First-principles data

- Sr6Ti9ReO26 (P-3m1): r2SCAN+U D$_{calc}$ 5.27 g/cm3, energy above the lowest-energy combination of other phases 45 meV per atom, Fermi-level density of states 0.07 per eV per atom
- Co1 Fe5 Sn2 (Amm2): r²SCAN D$_{calc}$ 8.48 g/cm3, energy above the lowest-energy combination of other phases 129 meV per atom, E$_{coh}$ 4.26 eV/atom, Fermi-level density of states 0.40 per eV per atom
- Ba1 Te6 W2 Zn1 (P$\bar{1}$): r²SCAN D$_{calc}$ 6.91 g/cm3, energy above the lowest-energy combination of other phases 95 meV per atom, E$_{coh}$ 3.82 eV/atom, Fermi-level density of states 0.30 per eV per atom
- La2NbO5 (C2/m): r²SCAN D$_{calc}$ 6.01 g/cm3, energy above the lowest-energy combination of other phases 184 meV per atom, E$_{coh}$ 6.85 eV/atom
- Ag3 Pt1 Sb1 Te4 (P$\bar{3}$m1): r2SCAN+rVV10 D$_{calc}$ 8.40 g/cm3, energy above the lowest-energy combination of other phases 99 meV per atom, E$_{coh}$ 3.27 eV/atom, Fermi-level density of states 0.27 per eV per atom
- In1 N3 W1 (R$\bar{3}$): r²SCAN D$_{calc}$ 9.37 g/cm3, E$_{coh}$ 5.18 eV/atom
- Co1 Si1 (Pnma): r²SCAN D$_{calc}$ 6.29 g/cm3, energy above the lowest-energy combination of other phases 50 meV per atom, E$_{coh}$ 5.11 eV/atom; vs measured: Co1 Si1 (P213): density 6.582 g/cm³ (X-ray)
- Fe7 H3 Nb2 Ta4 (R32): r²SCAN D$_{calc}$ 10.97 g/cm3, energy above the lowest-energy combination of other phases 79 meV per atom, E$_{coh}$ 5.34 eV/atom, Fermi-level density of states 0.66 per eV per atom
- Mo1 N4 (P312): r²SCAN D$_{calc}$ 3.53 g/cm3, energy above the lowest-energy combination of other phases 432 meV per atom, E$_{coh}$ 4.80 eV/atom, Fermi-level density of states 0.24 per eV per atom
- RuNF2 (P-1): r2SCAN+rVV10 D$_{calc}$ 5.39 g/cm3, energy above the lowest-energy combination of other phases -42 meV per atom, E$_{coh}$ 4.62 eV/atom
- SrV3In5 (P6/mmm): r²SCAN D$_{calc}$ 6.54 g/cm3, energy above the lowest-energy combination of other phases 138 meV per atom, E$_{coh}$ 3.21 eV/atom, Fermi-level density of states 0.75 per eV per atom
- O3 P1 Rb1 (C2/c): r²SCAN D$_{calc}$ 3.36 g/cm3, energy above the lowest-energy combination of other phases 148 meV per atom, E$_{coh}$ 4.83 eV/atom
- Cu5InSe4 (P1): r2SCAN+rVV10 D$_{calc}$ 6.42 g/cm3, energy above the lowest-energy combination of other phases 66 meV per atom, E$_{coh}$ 3.65 eV/atom
- F6 Nb1 Zn1 (P2$_1$/c): r²SCAN D$_{calc}$ 4.95 g/cm3, energy above the lowest-energy combination of other phases 23 meV per atom, E$_{coh}$ 4.64 eV/atom
- O5 V2 (P2$_1$/m): r2SCAN+rVV10 D$_{calc}$ 3.42 g/cm3, energy above the lowest-energy combination of other phases 24 meV per atom, E$_{coh}$ 5.93 eV/atom; vs measured: O5 V2 (Pmmn): cohesive energy 5.6292 eV per atom (0 K); O5 V2 (orthorhombic, Pmmn): density 3.36 g/cm³
- Ge1 Sc6 (Pbcm): r²SCAN D$_{calc}$ 3.40 g/cm3, energy above the lowest-energy combination of other phases 104 meV per atom, E$_{coh}$ 4.25 eV/atom, Fermi-level density of states 0.35 per eV per atom
- ZnZrTe3 (P63/mmc): r2SCAN+rVV10 D$_{calc}$ 5.49 g/cm3, energy above the lowest-energy combination of other phases 168 meV per atom, E$_{coh}$ 3.71 eV/atom
- Mg1 O4 Ti3 (R3): r2SCAN+U D$_{calc}$ 4.27 g/cm3, energy above the lowest-energy combination of other phases 75 meV per atom, Fermi-level density of states 0.07 per eV per atom
- Mn1 O2 Zn1 (I$\bar{4}$2d): r²SCAN D$_{calc}$ 5.13 g/cm3, energy above the lowest-energy combination of other phases 19 meV per atom, E$_{coh}$ 4.35 eV/atom
- GaMoO4 (C2/m): r²SCAN D$_{calc}$ 6.12 g/cm3, energy above the lowest-energy combination of other phases 11 meV per atom, E$_{coh}$ 5.40 eV/atom
- Bi1 Rh3 S6 (R$\bar{3}$m): r2SCAN+rVV10 D$_{calc}$ 6.20 g/cm3, energy above the lowest-energy combination of other phases 204 meV per atom, E$_{coh}$ 4.24 eV/atom, Fermi-level density of states 0.34 per eV per atom
- As2 Mg1 Se6 Zr1 (P2$_1$/c): r2SCAN+rVV10 D$_{calc}$ 4.83 g/cm3, energy above the lowest-energy combination of other phases 64 meV per atom, E$_{coh}$ 3.79 eV/atom
- Rh1 Sc1 Sn2 (Pbam), treated as non-magnetic: r²SCAN D$_{calc}$ 7.97 g/cm3, E$_{coh}$ 4.65 eV/atom, Fermi-level density of states 0.344 per eV per atom
- Fe1 O6 Rh3 (R3): r²SCAN D$_{calc}$ 7.29 g/cm3, E$_{coh}$ 4.87 eV/atom